First-principles data

DFT (r2SCAN) gives V_O + H near the interface of a-SiO2 on a-InGaZnO4 (1.5 angstroms inside the SiO2 (amorphous) from interface 2) (remark: one site in one model; includes a wider rearrangement of the stack; an unsure charge correction; the passivant doesn't stay bonded at the defect; binding against interstitial H probably comes from the glass's unlike sites, not an attraction; not checked against measurements) a binding energy (positive if bound) relative to interstitial H 4.1 Å into the amorphous SiO2, Fermi level at mid-gap of amorphous InGaZnO4 of 0.97 eV.